{"formula": "La-Zr-Cu compound LaZrCu", "sg": "Cmcm, No. 63", "xc": "PBEsol", "elastic Debye temperature [K]": 216.6}